First-principles data

formula; symmetry; method; crystallographic density Dx [g/cm^3]; cohesive energy [eV atom⁻¹]
Na3AlTe3; Cmc2_1; r2SCAN+rVV10; 3.51; 3.02